thermal atomic layer deposition of ruthenium on Ru(10$\bar{1}$5) from ruthenium acetylacetonate (Ru(acac)3) and HCOOH, doses: 10 Pa for 2 s then 100 Pa for 10 s, with 5 s purges, acac: acetylacetonate by a mean-field microkinetic model on RPBE//rev-vdW-DF2 (worse than guessing on published processes) (remark: this model missed its lab check; every site acts as a step edge in the model; the precursor already loosens a ligand as it lands; the model has no sink for the precursor's carbon, so any that stays limits growth; self-limited growth) -> net Ru deposition per ALD cycle at 200 °C 1.1 atoms/nm², net Ru deposition per ALD cycle at 300 °C 1.3 atoms/nm², net Ru deposition per ALD cycle at 400 °C 1.6 atoms/nm²